Rb2NaTiCl6 in Immm, orthorhombic | r2SCAN+U+rVV10 shifted to the HSE06 gap | n(0) 1.71 | high-frequency dielectric constant 2.93 | index of refraction at 589 nm 1.74 | direct absorption edge (α = 1 μm⁻¹) 2.89 eV | computed absorption onset relative to the band gap 0.32 eV | direct absorption edge (α = 10 μm⁻¹) 4.84 eV
Y2GeAt2 in R-3m, rhombohedral | r2SCAN shifted to the HSE06 gap+SOC | n(0) 3.35 | high-frequency dielectric constant 11.2 | index of refraction at 589 nm 2.58 | optical anisotropy Δn in the long-wavelength limit 0.607 | birefringence (λ = 589 nm) 1.382 | direct absorption edge (α = 1 μm⁻¹) 1.00 eV
ScIn2VO6 in R3 | r2SCAN+U shifted to the HSE06 gap | n(0) 2.06 | high-frequency dielectric constant 4.23 | index of refraction at 589 nm 2.11 | optical anisotropy Δn in the long-wavelength limit 0.062 | birefringence (λ = 589 nm) 0.070 | direct absorption edge (α = 1 μm⁻¹) 2.89 eV
Tl3ErSc2Te6 in C2/m | r2SCAN+rVV10 shifted to the HSE06 gap | n(0) 3.15 | high-frequency dielectric constant 9.91 | index of refraction at 589 nm 3.88 | optical anisotropy Δn in the long-wavelength limit 0.109 | birefringence (λ = 589 nm) 0.086 | direct absorption edge (α = 1 μm⁻¹) 1.77 eV